First-principles data

La2PSb (space group P4/mmm) | PBEsol | B_0 65 GPa
NbZnLaPbO6 (space group R3) | SevenNet-0 (machine-learned potential) | B_0 95 GPa
ordered CdS0.25Te0.75 (space group C2/m) | PET-OMat-S (machine-learned potential) | B_0 45 GPa
CsAg2Br3 (space group Immm) | PBEsol | B_0 26 GPa